Calculated properties

crystal	space group	system	method	remark	result
AlSb	F-43m	In on Al's site at the intrinsic stacking fault on (111), charge 0, relative to its site in the bulk	HSE06 on r2SCAN geometries (VASP)	not checked against measurements	site energy (0.5 Å from the fault's middle towards the cation face, in hexagonal stacking) -0.014 eV; site energy (3.1 Å from the fault's middle towards the anion face, in hexagonal stacking) -0.012 eV
Ge	Fd-3m	interstitial Na at the intrinsic stacking fault on (111), charge +1, relative to its lowest site in the bulk	r2SCAN (VASP)	not checked against measurements	site energy (1.6 Å from the fault's middle, beside 6 Ge) -0.549 eV; site energy (4.5 Å from the fault's middle, beside 4 Ge) -0.017 eV; site energy (5.3 Å from the fault's middle, beside 4 Ge) -0.011 eV; site energy (11.1 Å from the fault's middle, beside 4 Ge) 0.002 eV
SiC	#186	Zr_Si at the (4,1) SF on (0001), 4H polytype, Zhdanov numbers counted towards the Si face, charge 0, relative to its cubic site in the bulk	HSE06 on r2SCAN geometries (VASP)	not checked against measurements	site energy (0.3 Å from the fault's middle towards the cation face, in cubic stacking) 0.226 eV; site energy (2.2 Å from the fault's middle towards the anion face, in cubic stacking) 0.238 eV; site energy (4.7 Å from the fault's middle towards the anion face, in cubic stacking) 0.012 eV
GaSb	#216	Sn_Sb at the (110) APB, charge -1, relative to its site in the bulk	PBEsol on rescaled r2SCAN geometries (VASP)	not checked against measurements	site energy (1.2 Å from the fault's middle, beside 3 Ga and 1 Sb) -0.192 eV; site energy (3.2 Å from the fault's middle, beside 4 Ga) 0.019 eV
Au	#225	Ca_Au at the ISF on the (111) plane, relative to its site in the bulk	PBEsol on rescaled r2SCAN geometries (VASP)	not checked against measurements	site energy (1.2 Å from the fault's middle, in hexagonal stacking) -0.039 eV; site energy (3.6 Å from the fault's middle, in cubic stacking) -0.021 eV
Ag	#225	Bi_Ag at the ISF on the (111) plane, relative to its site in the bulk	r2SCAN (VASP)	not checked against measurements	site energy (1.2 Å from the fault's middle, in hexagonal stacking) -0.052 eV; site energy (3.6 Å from the fault's middle, in cubic stacking) -0.020 eV; site energy (5.9 Å from the fault's middle, in cubic stacking) -0.006 eV; site energy (10.7 Å from the fault's middle, in cubic stacking) -0.001 eV
InAs	F-43m	Ga on In's site at the intrinsic stacking fault on (111), charge 0, relative to its site in the bulk	PBEsol on rescaled r2SCAN geometries (VASP)	not checked against measurements	site energy (0.4 Å from the fault's middle towards the cation face, in hexagonal stacking) 0.017 eV; site energy (3.1 Å from the fault's middle towards the anion face, in hexagonal stacking) 0.017 eV; site energy (4.0 Å from the fault's middle towards the cation face, in cubic stacking) 0.000 eV
AlP	#216	Si_P at the ISF on the (111) plane, charge -1, relative to its site in the bulk on the polar fault's lower-energy side	HSE06 on r2SCAN geometries (VASP)	not checked against measurements; uncertain by about 0.005 eV from the potential step across the fault	site energy (0.4 Å from the fault's middle towards the anion face, in hexagonal stacking) 0.014 eV; site energy (2.8 Å from the fault's middle towards the cation face, in hexagonal stacking) 0.054 eV; site energy (3.6 Å from the fault's middle towards the anion face, in cubic stacking) -0.010 eV
Ru	P63/mmc	solute In on the (0001) surface, unreconstructed, with the A step (close-packed, with a square microfacet), on the vicinal (01-19) surface with terraces 10.5 Å wide on average, between A and B steps in turn, one In per 8.1 Å of step, relative to In in place of a top-layer Ru atom in the terrace's middle	RPBE on rescaled PBEsol geometries	not checked against measurements	site energy (in place of a step-edge Ru atom) -0.26 eV; site energy (in place of a top-layer Ru atom at the step's foot) 0.70 eV; site energy (attached to the step as an adatom, with the extra Ru atom at the bulk's energy) -0.23 eV; site energy (as an adatom on the terrace, with the extra Ru atom at the bulk's energy) 0.55 eV
Si	#227	substitutional As solute on the Si site at a coherent (111) twin boundary, charge 0, with its carrier, as in a heavily doped crystal, relative to its site in the bulk	PBEsol on rescaled r2SCAN geometries (VASP)	not checked against measurements	site energy (1.2 Å from the fault's middle, in hexagonal stacking) -0.019 eV; site energy (2.0 Å from the fault's middle, in cubic stacking) -0.020 eV
ScAl3	#221	W_Al at the (111) APB, with a shift of 1/2[1-10], relative to its site in the bulk	PBEsol on rescaled r2SCAN geometries (VASP)	not checked against measurements	site energy (1.1 Å from the fault's middle, beside 8 Al and 4 Sc) -0.044 eV; site energy (1.1 Å from the fault's middle, beside 9 Al and 3 Sc) -0.913 eV
Al	#225	Ag_Al at the ISF on the (111) plane, relative to its site in the bulk	RPBE on rescaled r2SCAN geometries (VASP)	not checked against measurements	site energy (1.2 Å from the fault's middle, in hexagonal stacking) 0.012 eV; site energy (3.5 Å from the fault's middle, in cubic stacking) 0.038 eV; site energy (5.8 Å from the fault's middle, in cubic stacking) -0.023 eV